## amorphous In-Ga-O with In:Ga = 1:5, O atom (neighbours Ga at 1.85 Å (which has 4 O), Ga at 1.86 Å (4 O), In at 2.18 Å (6 O)), defect-free, quenched sample 6
r²SCAN ΔSCF results
remark: not checked against measurements; a learned potential made the glass
O 1s core-level binding energy shift relative to the O average in the defect-free film: -0.35 eV

## Zr(CH3)I3* + H* ⟶ ZrI3* + CH4* on the Al-terminated (110) slab of ZrAl3 in the D0₂₃ structure
r²SCAN+rVV10//rev-vdW-DF2 results
remark: the same calculation in rev-vdW-DF2 missed its lab check
activation energy E_a (reference: reactants adsorbed separately): 0.95 eV

## rutile tin dioxide, Pt substitutional on Sn, neutral
r²SCAN + T-matrix results
remark: not checked against measurements
lowest-lying phonon scattering resonance frequency, phase-shift derived, sharp or broad: 4.2 THz

## amorphous indium gallium zinc oxide with an atomic ratio of In:Ga:Zn = 4:2:3, In atom (bonded to 5 O; 3.19 Å from the defect) at an O vacancy holding one H (charge -1; as H on metal; the missing O was bonded to 1 In, 1 Ga and 2 Zn; nearest metals Ga at 1.7 Å, Zn at 1.9 Å, Zn at 1.9 Å, In at 2.6 Å and Ga at 3.2 Å)
HSE06 on r²SCAN geometries results
remark: such values missed their lab check, which had only other elements; a learned potential made the glass; metals trap two of the electrons, and in HSE06 such forms are almost never as stable as charge +1
¹¹⁵In nuclear quadrupole coupling constant (C_Q): 267 MHz